Within HSE06 on r2SCAN geometries, an O atom (bonded to 1 In and 2 Zn; 3.14 Å from the defect) at an O vacancy (charge +2; the missing O was bonded to 2 In, 1 Ga and 1 Zn; nearest metals In at 2.3 Å, In at 2.3 Å, Zn at 2.5 Å, Ga at 2.9 Å and Ga at 3.2 Å) in a-InGaZnO4 (remark: such values missed their lab check; a learned potential made the glass) is found to have a quadrupole coupling C_Q of ¹⁷O of 5.50 MHz.